Task: estimate the optB88-vdW//rev-vdW-DF2 result for the reaction Rh(Me-amd)(CO)2(g) + 2 NH3(g) → Rh(s) + 4 HCN(g) + 2 CO(g) + 11/2 H2(g) (Me-amd: N,N'-dimethylacetamidinate) (remark: this method missed its lab check, putting depositions too far uphill).
Answer: electronic reaction energy 8.80 eV, reaction free energy with each gas at 1 bar (200 °C) 1.85 eV, reaction free energy with each gas at 1 bar (300 °C) 0.71 eV and reaction free energy with each gas at 1 bar (400 °C) -0.44 eV

Q: What does RPBE//rev-vdW-DF2 give for the reaction RuCp2(g) + [AlH(CH3)2]3(g) → RuAl(s) + 2 Al(CH3)3(g) + 2 CpH(g) + 1/2 H2(g) (remark: this method missed its lab check, putting depositions too far uphill)?
A: The electronic reaction energy is -0.37 eV, the reaction free energy with each gas at 1 bar (200 °C) is -2.33 eV, the reaction free energy with each gas at 1 bar (300 °C) is -2.73 eV and the reaction free energy with each gas at 1 bar (400 °C) is -3.12 eV.

Task: estimate the r²SCAN+rVV10//rev-vdW-DF2 result for the reaction 3 [AlH(CH3)2]2(g) + 1/2 [ScCl3]2(g) → Al3Sc(s) + 3 Al(CH3)2Cl(g) + 6 CH4(g) (remark: this method missed its lab check, putting depositions too far uphill).
Answer: electronic reaction energy -2.22 eV, reaction free energy with each gas at 1 bar (200 °C) -4.96 eV, reaction free energy with each gas at 1 bar (300 °C) -5.58 eV and reaction free energy with each gas at 1 bar (400 °C) -6.19 eV

Q: What does optB88-vdW//rev-vdW-DF2 give for the reaction 14/3 WSi2(s) + W((CH3)3CN)2(N(CH3)2)2(g) → Si3N4(s) + 19/3 SiC(s) + 17/3 WC(s) + 15 H2(g) (remark: this method missed its lab check, putting depositions too far uphill)?
A: The electronic reaction energy is -6.27 eV, the reaction free energy with each gas at 1 bar (200 °C) is -16.49 eV, the reaction free energy with each gas at 1 bar (300 °C) is -17.93 eV and the reaction free energy with each gas at 1 bar (400 °C) is -19.39 eV.

Q: What does RPBE//rev-vdW-DF2 give for the reaction Ru(C2H5)Cp(CO)2(g) + 2 H2(g) → Ru(s) + 7/2 C2H4(g) + 2 CO(g) (remark: this method missed its lab check, putting depositions too far uphill)?
A: The electronic reaction energy is 1.82 eV, the reaction free energy with each gas at 1 bar (200 °C) is -0.26 eV, the reaction free energy with each gas at 1 bar (300 °C) is -0.70 eV and the reaction free energy with each gas at 1 bar (400 °C) is -1.13 eV.

Q: What does rev-vdW-DF2 give for the reaction 3 Pt(MeCp)(CH3)3(g) + 1/2 Si2Cl6(g) → Pt3Si(s) + 3 cyclo[C(CH2)CHCHCHCH](g) + 9/4 C2H4(g) + 9/2 CH4(g) + 3 HCl(g) (remark: this method missed its lab check, putting depositions too far uphill)?
A: The electronic reaction energy is -0.38 eV, the reaction free energy with each gas at 1 bar (200 °C) is -6.87 eV, the reaction free energy with each gas at 1 bar (300 °C) is -8.07 eV and the reaction free energy with each gas at 1 bar (400 °C) is -9.25 eV.

Q: What does rev-vdW-DF2 give for the reaction Co(acac)3(g) + 2/3 Si3H8(g) → CoSi2(s) + 2 CH3CCH(g) + 3 CH2CO(g) + 3 CO(g) + 37/6 H2(g) (acac: acetylacetonate) (remark: this method missed its lab check, putting depositions too far uphill)?
A: The electronic reaction energy is 11.64 eV, the reaction free energy with each gas at 1 bar (200 °C) is 1.29 eV, the reaction free energy with each gas at 1 bar (300 °C) is -0.54 eV and the reaction free energy with each gas at 1 bar (400 °C) is -2.37 eV.

Q: What does r²SCAN+rVV10//rev-vdW-DF2 give for the reaction Mo(PF3)6(g) + 2 O3(g) → Mo(s) + 6 POF3(g) (remark: this method missed its lab check, putting depositions too far uphill)?
A: The electronic reaction energy is -18.01 eV, the reaction free energy with each gas at 1 bar (200 °C) is -20.02 eV, the reaction free energy with each gas at 1 bar (300 °C) is -20.43 eV and the reaction free energy with each gas at 1 bar (400 °C) is -20.82 eV.

Task: estimate the r²SCAN+rVV10//rev-vdW-DF2 result for the reaction Ti(N(CH3)2)2Cl2(g) + 5/2 [AlI3]2(g) + 13/2 H2(g) → Al3Ti(s) + 2 AlCl(g) + 2 CH3NCH2(g) + 15 HI(g) (remark: this method missed its lab check, putting depositions too far uphill).
Answer: electronic reaction energy 23.47 eV, reaction free energy with each gas at 1 bar (200 °C) 16.19 eV, reaction free energy with each gas at 1 bar (300 °C) 14.87 eV and reaction free energy with each gas at 1 bar (400 °C) 13.57 eV

Q: What does RPBE//rev-vdW-DF2 give for the reaction 2 Ir(C2H4)2Cp(g) + 9 AlH3(N(CH3)3)(g) → Ir2Al9(s) + 2 CpH(g) + 9 N(CH3)3(g) + 4 C2H4(g) + 25/2 H2(g) (remark: this method missed its lab check, putting depositions too far uphill)?
A: The electronic reaction energy is -8.15 eV, the reaction free energy with each gas at 1 bar (200 °C) is -18.70 eV, the reaction free energy with each gas at 1 bar (300 °C) is -20.76 eV and the reaction free energy with each gas at 1 bar (400 °C) is -22.83 eV.

Task: estimate the rev-vdW-DF2 result for the iridium film growth reaction IrF<sub>6</sub>(g) + 3 HCHO(g) → Ir(s) + 3 CO(g) + 6 HF(g) (remark: this method missed its lab check, putting depositions too far uphill).
Answer: electronic reaction energy -4.75 eV, reaction free energy with each gas at 1 bar (200 °C) -8.25 eV, reaction free energy with each gas at 1 bar (300 °C) -8.95 eV and reaction free energy with each gas at 1 bar (400 °C) -9.65 eV

Q: What does RPBE//rev-vdW-DF2 give for the reaction 1/2 [NiCl2]2(g) + 3/4 Si2H6(g) → NiSi(s) + 1/2 SiCl4(g) + 9/4 H2(g) (remark: this method missed its lab check, putting depositions too far uphill)?
A: The electronic reaction energy is -3.03 eV, the reaction free energy with each gas at 1 bar (200 °C) is -3.55 eV, the reaction free energy with each gas at 1 bar (300 °C) is -3.64 eV and the reaction free energy with each gas at 1 bar (400 °C) is -3.74 eV.

Task: estimate the RPBE//rev-vdW-DF2 result for the reaction CH3OH(g) → 1/4 CO2(g) + 3/4 CH4(g) + 1/2 H2O(g) (remark: not checked against measurements).
Answer: electronic reaction energy -0.78 eV, reaction free energy with each gas at 1 bar (200 °C) -1.09 eV, reaction free energy with each gas at 1 bar (300 °C) -1.15 eV and reaction free energy with each gas at 1 bar (400 °C) -1.20 eV

Task: estimate the rev-vdW-DF2 result for the reaction 1/2 [RuF5]2(g) + 3/4 Si3H8(g) → RuSi(s) + 5/4 SiF4(g) + 3 H2(g) (remark: this method missed its lab check, putting depositions too far uphill).
Answer: electronic reaction energy -11.42 eV, reaction free energy with each gas at 1 bar (200 °C) -12.98 eV, reaction free energy with each gas at 1 bar (300 °C) -13.28 eV and reaction free energy with each gas at 1 bar (400 °C) -13.58 eV

Q: What does optB88-vdW//rev-vdW-DF2 give for the reaction 2 Ru(chd)(CO)3(g) + 3 SiH2I2(g) → Ru2Si3(s) + 2 chd(g) + 6 CO(g) + 3 H2(g) + 3 I2(g) (chd: 1,3-cyclohexadiene) (remark: this method missed its lab check, putting depositions too far uphill)?
A: The electronic reaction energy is 6.26 eV, the reaction free energy with each gas at 1 bar (200 °C) is 0.19 eV, the reaction free energy with each gas at 1 bar (300 °C) is -0.97 eV and the reaction free energy with each gas at 1 bar (400 °C) is -2.11 eV.

Q: What does RPBE//rev-vdW-DF2 give for the reaction Ti(N(CH3)2)4(g) + 4 SiHCl3(g) → TiSi2(s) + 2 SiCl4(g) + 4 CH3NCH2(g) + 2 H2(g) + 4 HCl(g) (remark: this method missed its lab check, putting depositions too far uphill)?
A: The electronic reaction energy is 7.04 eV, the reaction free energy with each gas at 1 bar (200 °C) is 1.92 eV, the reaction free energy with each gas at 1 bar (300 °C) is 1.00 eV and the reaction free energy with each gas at 1 bar (400 °C) is 0.08 eV.

Task: estimate the optB88-vdW//rev-vdW-DF2 result for the reaction 3 Ir(acac)(CO)2(g) + 5/3 Si3H8(g) → Ir3Si5(s) + 3 CH3C(O)CHCCH2(g) + 3/2 CO2(g) + 9/2 CO(g) + 20/3 H2(g) + 3/2 H2O(g) (acac: acetylacetonate) (remark: this method missed its lab check, putting depositions too far uphill).
Answer: electronic reaction energy 2.66 eV, reaction free energy with each gas at 1 bar (200 °C) -5.99 eV, reaction free energy with each gas at 1 bar (300 °C) -7.60 eV and reaction free energy with each gas at 1 bar (400 °C) -9.21 eV

Q: What does optB88-vdW//rev-vdW-DF2 give for the reaction 2 Rh(acac)(CO)2(g) + 9 AlH(CH3)2(g) → Rh2Al9(s) + 2 CH3CCC(CH3)O(g) + 8 C2H2(g) + 6 CO(g) + 49/2 H2(g) (acac: acetylacetonate) (remark: this method missed its lab check, putting depositions too far uphill)?
A: The electronic reaction energy is 26.95 eV, the reaction free energy with each gas at 1 bar (200 °C) is 6.67 eV, the reaction free energy with each gas at 1 bar (300 °C) is 3.27 eV and the reaction free energy with each gas at 1 bar (400 °C) is -0.15 eV.

Task: estimate the r²SCAN+rVV10//rev-vdW-DF2 result for the reaction 10/3 RhAl(s) + Rh(Me-amd)(CO)2(g) → 2/3 Al2O3(s) + 2 AlN(s) + 13/3 Rh(s) + 15/4 C(s) + 9/4 CH4(g) (Me-amd: N,N'-dimethylacetamidinate) (remark: this method missed its lab check, putting depositions too far uphill).
Answer: electronic reaction energy -9.31 eV, reaction free energy with each gas at 1 bar (200 °C) -9.28 eV, reaction free energy with each gas at 1 bar (300 °C) -9.24 eV and reaction free energy with each gas at 1 bar (400 °C) -9.19 eV

Task: estimate the RPBE//rev-vdW-DF2 result for the reaction 8/3 WSi2(s) + W(CO)6(g) → 3 SiO2(s) + 7/3 SiC(s) + 11/3 WC(s) (remark: this method missed its lab check, putting depositions too far uphill).
Answer: electronic reaction energy -12.77 eV, reaction free energy with each gas at 1 bar (200 °C) -10.70 eV, reaction free energy with each gas at 1 bar (300 °C) -10.27 eV and reaction free energy with each gas at 1 bar (400 °C) -9.83 eV

Task: estimate the r²SCAN+rVV10//rev-vdW-DF2 result for the reaction 3 Al(CH3CH(CH2)CH3)3(g) + TaCp(CO)4(g) → Al3Ta(s) + CpH(g) + 4 CH3CH(CH3)CH3(g) + 5 CH3C(CH2)CH3(g) + 4 CO(g) (remark: this method missed its lab check, putting depositions too far uphill).
Answer: electronic reaction energy 3.57 eV, reaction free energy with each gas at 1 bar (200 °C) -4.00 eV, reaction free energy with each gas at 1 bar (300 °C) -5.46 eV and reaction free energy with each gas at 1 bar (400 °C) -6.90 eV

Task: estimate the rev-vdW-DF2 result for the reaction Mo(N(CH3)2)4(g) + 4 SiH3Cl(g) → MoSi2(s) + 4 CH3NCH2(g) + 2 SiCl2(g) + 8 H2(g) (remark: this method missed its lab check, putting depositions too far uphill).
Answer: electronic reaction energy 4.04 eV, reaction free energy with each gas at 1 bar (200 °C) -2.53 eV, reaction free energy with each gas at 1 bar (300 °C) -3.70 eV and reaction free energy with each gas at 1 bar (400 °C) -4.88 eV

Task: estimate the optB88-vdW//rev-vdW-DF2 result for the reaction 1/2 Rh(s) + N2O(g) → 1/2 RhO2(s) + N2(g) (remark: not checked against measurements).
Answer: electronic reaction energy -1.89 eV, reaction free energy with each gas at 1 bar (200 °C) -1.82 eV, reaction free energy with each gas at 1 bar (300 °C) -1.80 eV and reaction free energy with each gas at 1 bar (400 °C) -1.79 eV

Q: What does optB88-vdW//rev-vdW-DF2 give for the reaction WOF4(g) + 5 SiH2Cl2(g) → WSi2(s) + 2 SiF2(g) + SiO(g) + 10 HCl(g) (remark: this method missed its lab check, putting depositions too far uphill)?
A: The electronic reaction energy is 8.65 eV, the reaction free energy with each gas at 1 bar (200 °C) is 3.96 eV, the reaction free energy with each gas at 1 bar (300 °C) is 3.04 eV and the reaction free energy with each gas at 1 bar (400 °C) is 2.13 eV.

Q: What does optB88-vdW//rev-vdW-DF2 give for the reaction 14/3 RhAl(s) + [RhCl(PF3)2]2(g) → 4 AlF3(s) + 28/9 Rh2P(s) + 4/9 RhP2(s) + 1/3 [AlCl3]2(g) (remark: this method missed its lab check, putting depositions too far uphill)?
A: The electronic reaction energy is -20.74 eV, the reaction free energy with each gas at 1 bar (200 °C) is -19.33 eV, the reaction free energy with each gas at 1 bar (300 °C) is -19.03 eV and the reaction free energy with each gas at 1 bar (400 °C) is -18.74 eV.

Task: estimate the RPBE//rev-vdW-DF2 result for the deposition of NiSi<sub>2</sub>(s) from Ni(PF<sub>3</sub>)<sub>4</sub>(g) and 2 SiH<sub>2</sub>I<sub>2</sub>(g), releasing 4 PF<sub>3</sub>(g) and 4 HI(g) (remark: this method missed its lab check, putting depositions too far uphill).
Answer: electronic reaction energy 2.95 eV, reaction free energy with each gas at 1 bar (200 °C) -0.79 eV, reaction free energy with each gas at 1 bar (300 °C) -1.48 eV and reaction free energy with each gas at 1 bar (400 °C) -2.16 eV

Q: What does RPBE//rev-vdW-DF2 give for the reaction 2 NiCp2(g) + SiHCl3(g) + 3 H2(g) → Ni2Si(s) + 4 CpH(g) + 3 HCl(g) (remark: this method missed its lab check, putting depositions too far uphill)?
A: The electronic reaction energy is -1.32 eV, the reaction free energy with each gas at 1 bar (200 °C) is -1.96 eV, the reaction free energy with each gas at 1 bar (300 °C) is -2.15 eV and the reaction free energy with each gas at 1 bar (400 °C) is -2.33 eV.

Q: What does r²SCAN+rVV10//rev-vdW-DF2 give for the reaction IrH(PF3)4(g) + 5 Al(CH3)3(g) + 13 H2(g) → IrAl(s) + 4 AlF3(g) + 15 CH4(g) + 4 PH3(g) (remark: this method missed its lab check, putting depositions too far uphill)?
A: The electronic reaction energy is -19.47 eV, the reaction free energy with each gas at 1 bar (200 °C) is -20.41 eV, the reaction free energy with each gas at 1 bar (300 °C) is -20.86 eV and the reaction free energy with each gas at 1 bar (400 °C) is -21.23 eV.

Q: What does optB88-vdW//rev-vdW-DF2 give for TaI<sub>5</sub>(g) + 13/4 SiH<sub>4</sub>(g) → TaSi<sub>2</sub>(s) + 5/4 SiI<sub>4</sub>(g) + 13/2 H<sub>2</sub>(g) (remark: this method missed its lab check, putting depositions too far uphill)?
A: The electronic reaction energy is -1.10 eV, the reaction free energy with each gas at 1 bar (200 °C) is -2.94 eV, the reaction free energy with each gas at 1 bar (300 °C) is -3.28 eV and the reaction free energy with each gas at 1 bar (400 °C) is -3.63 eV.

Q: What does RPBE//rev-vdW-DF2 give for the reaction 14/3 Rh(s) + B2H6(g) → 2/3 Rh7B3(s) + 3 H2(g) (remark: not checked against measurements)?
A: The electronic reaction energy is -1.43 eV, the reaction free energy with each gas at 1 bar (200 °C) is -2.92 eV, the reaction free energy with each gas at 1 bar (300 °C) is -3.15 eV and the reaction free energy with each gas at 1 bar (400 °C) is -3.40 eV.

Q: What does RPBE//rev-vdW-DF2 give for the reaction 5 CoSi(s) + Co(tmeda)Cl2(g) → 3 Co2Si(s) + 1/2 Si3N4(s) + 2 C(s) + 1/2 SiCl4(g) + 4 CH4(g) (tmeda: tetramethylethylenediamine) (remark: this method missed its lab check, putting depositions too far uphill)?
A: The electronic reaction energy is -5.00 eV, the reaction free energy with each gas at 1 bar (200 °C) is -7.55 eV, the reaction free energy with each gas at 1 bar (300 °C) is -7.98 eV and the reaction free energy with each gas at 1 bar (400 °C) is -8.42 eV.

Q: What does optB88-vdW//rev-vdW-DF2 give for the reaction Cu(hfac)(vtms)(g) + 3/2 [Al(N(CH3)2)3]2(g) + 7/2 H2(g) → CuAl2(s) + Al(N(CH3)2)2(hfac)(g) + vtms(g) + 7 HN(CH3)2(g) (hfac: hexafluoroacetylacetonate, vtms: vinyltrimethylsilane, SiC5H12) (remark: this method missed its lab check, putting depositions too far uphill)?
A: The electronic reaction energy is 2.95 eV, the reaction free energy with each gas at 1 bar (200 °C) is 0.19 eV, the reaction free energy with each gas at 1 bar (300 °C) is -0.48 eV and the reaction free energy with each gas at 1 bar (400 °C) is -1.12 eV.